With r2SCAN on HSE06 geometries, we obtain for Ca on Al's site next to S on N's site in wurtzite AlN (P63mc) (charge +1, spin 1/2, about Cs symmetry, nucleus: N with 4 Al at 1.86 to 1.91 Å, 2.78 Å from the atom with the most spin, mean of 2 alike) (remark: in a test radical the isotropic part was over 25% off the all-electron value) an a_iso(¹⁴N) of 4.95 MHz and a ¹⁴N anisotropic hyperfine constant b (A∥ = a + 2b) of 3.68 MHz.